Within LDA, Sn2Si5C6Ge [R3m, no. 160] is found to have a density of states N(E) averaged over approximately EF ± 0.4 eV of 0.095 states/eV per atom. Within r2SCAN+rVV10, TaNb3Ni16Al4 [P-43m] is found to have a density of states N(E) averaged over approximately EF ± 0.4 eV of 0.821 states/eV per atom. The (11-20) surface of Zr4AuGaN2 [P-6m2] (8.1 Å film) was studied in BEEF-vdW (remark: doubtful: it includes the strain energy of another functional's geometry), where its surface energy per unit area equals 1.7 J/m2. GaAlIn4P4Sb2 [Cm, no. 8] was studied in PBEsol (remark: doubtful: it relaxed to a cell whose proportions differ from the given one's by over 8%), where its reciprocal of the direction-averaged inverse hole effective mass equals 0.095 m_e and its energy of mixing ΔE_mix (reference states: In2AlP2Sb and In2GaP2Sb, both in space group Imm2) equals 0.290 meV/atom. Within HISS, θ-TaN is found to have a density of states N(E) averaged over approximately EF ± 0.4 eV of 0.021 states/eV per atom. A Zr-for-La substitution in CoIr3La2Si4 [P-4m2, no. 115] (1 out of 6) was studied in GAM, where its ΔE_sub equals -0.3 eV. Within MS1, the neutral H vacancy in BaHAt [P4/nmm, no. 129] (supercell size: 24 atoms) is found to have a net spin magnetisation per cell of 0.998 Bohr magnetons and a highest spin magnetic moment among all atomic sites of 0.028 Bohr magnetons. Within r2SCAN, BiIn2IrO8 [Cmmm, no. 65] (remark: not the ground state) is found to have a highest spin magnetic moment among all atomic sites of 0.944 Bohr magnetons.